formula & system & theory & remark & E$_{t}$ − E$_{v}$ (0/-1), 4H-SiC [eV] & ε(0/-1) relative to the conduction band minimum of 4H-SiC, measured downward [eV] & thermodynamic transition level ε(0/-1) relative to the valence band maximum of amorphous SiO$_{2}$ [eV] & (0/-1) charge transition level below the CBM of amorphous SiO$_{2}$ [eV] \\
\hline
H_i near SiO$_{2}$ on polar-face 4H-SiC (model 3) & 2.4 Å past interface 2 into amorphous SiO$_{2}$ on the 4H-SiC(000-1) C face, bonds to 1 O when charged +1, to 1 O when charged -1 & HSE06 & one site in one model; includes a wider rearrangement of the stack; its rebonding leaves an atom further out short of a bond; involves a charge that breaks a bond of the interface's own; the H stays a proton, with its electrons on the stack's own atoms; this method missed its lab check & 1.94 & 1.19 & 4.51 & 2.96 \\